Calculations on Zn on Ga's site in InGaZnO4 [P2/m] (with its cations ordered, net spin 2 μB at charge +1 and 1 μB at charge 0, in a metastable form at charge +1) with DFT-r2SCAN (remark: one charge would lose its carrier to a band; depends on the cell's size; such values missed their lab check) yield a 1D effective phonon energy ħΩ, charge +1, +1/0 CCD of 24 meV, a Franck–Condon energy EFC in final charge state 0, from the ground-state geometry of initial charge state +1 of 0.30 eV, a dimensionless Huang–Rhys coupling constant S for the defect relaxing in charge state 0 from its charge +1 geometry of 4.9, a 1D effective phonon energy ħΩ, charge 0, +1/0 CCD of 30 meV and a full width at half maximum of the emission band at 0 K for electron capture at charge +1 of 0.33 eV.
Calculations on a Cd atom occupying a Hf lattice site in monoclinic HfO2 (total magnetic moment 1 μB for q = +1 and 0 μB for q = 0) with DFT-r2SCAN (remark: the same atoms are lower as another defect; such values missed their lab check) yield a 1D effective phonon energy ħΩ, charge +1, +1/0 CCD of 24 meV, a Franck–Condon energy EFC in final charge state 0, from the ground-state geometry of initial charge state +1 of 0.91 eV, a dimensionless Huang–Rhys coupling constant S for the defect relaxing in charge state 0 from its charge +1 geometry of 23, a 1D effective phonon energy ħΩ, charge 0, +1/0 CCD of 32 meV and a full width at half maximum of the emission band at 0 K for electron capture at charge +1 of 0.52 eV.